Computed values

* 1T-Li₂NiO₂ (0001), 14.8 Å thick film: HSE12s ionization potential (IP) 4.35 eV
* CaCu₂GeSe₄ (100) (No. 121), 15.2 Å thick film: PET-MAD-S 1.6 (machine-learned potential) surface energy per unit area 0.65 J m⁻²